Calculated properties

formula  case  functional  result
gaseous Mg(vinyl)2⁺  doublet, cation of: divinylmagnesium  ωB97X-D3(BJ)  distance from the Mg centre to the nearest ligand C atom 2.026 Å; maximum Mg–C distance (central atom to ligand) 2.265 Å; bond angle ∠(C–Mg–C) 176 °
gaseous Mg(EtCp)2  -  PBE0-D3(BJ)  shortest Mg-C distance, centre to ligand 2.315 Å; d_max(Mg-C), center to ligand 2.344 Å; IAO partial charge of the central Mg atom 1.78 e; Bader partial charge on the Mg centre 1.71 e
gaseous MgCp(SH)⁺  doublet, cation of: (cyclopentadienyl)(sulfanyl)magnesium  ωB97X-D3(BJ)  distance from the Mg centre to the nearest ligand C atom 2.429 Å; maximum Mg–C distance (central atom to ligand) 2.461 Å; r(Mg-S) 2.233 Å; angle between the Mg–Cp centroid vector and the Mg–S bond 175 °
gaseous MgCp(OiPr)  -  PBE0-D3(BJ)  shortest Mg-C distance, centre to ligand 2.300 Å; d_max(Mg-C), center to ligand 2.305 Å; central-atom-to-ligand Mg-O distance 1.770 Å; IAO partial charge of the central Mg atom 1.76 e; Bader partial charge on the Mg centre 1.73 e
gaseous MgCp2(NH2Me)  -  PBE0-D3(BJ)  shortest Mg-C distance, centre to ligand 2.305 Å; d_max(Mg-C), center to ligand 3.324 Å; central-atom-to-ligand Mg-N distance 2.125 Å; IAO partial charge of the central Mg atom 1.69 e; Bader partial charge on the Mg centre 1.70 e
gaseous MgCp2(NHMe2)  -  PBE0-D3(BJ)  shortest Mg-C distance, centre to ligand 2.313 Å; d_max(Mg-C), center to ligand 3.341 Å; central-atom-to-ligand Mg-N distance 2.131 Å; IAO partial charge of the central Mg atom 1.68 e; Bader partial charge on the Mg centre 1.69 e
gaseous [Mg(nPr)2]2  -  PBE0-D3(BJ)  shortest Mg-C distance, centre to ligand 2.101 Å; d_max(Mg-C), center to ligand 2.270 Å; IAO partial charge of the central Mg atom 1.43 e; Bader partial charge on the Mg centre 1.62 e; separation of the two central atoms 2.684 Å
gaseous Mg(EtCp)⁺  singlet, cation of: (ethylcyclopentadienyl)magnesium  ωB97X-D3(BJ)  distance from the Mg centre to the nearest ligand C atom 2.191 Å; maximum Mg–C distance (central atom to ligand) 2.244 Å
gaseous MgCpPh  -  PBE0-D3(BJ)  shortest Mg-C distance, centre to ligand 2.076 Å; d_max(Mg-C), center to ligand 2.317 Å; IAO partial charge of the central Mg atom 1.57 e; Bader partial charge on the Mg centre 1.63 e
gaseous MgCp2(OMe2)  -  PBE0-D3(BJ)  shortest Mg-C distance, centre to ligand 2.369 Å; d_max(Mg-C), center to ligand 2.463 Å; central-atom-to-ligand Mg-O distance 2.207 Å; IAO partial charge of the central Mg atom 1.76 e; Bader partial charge on the Mg centre 1.74 e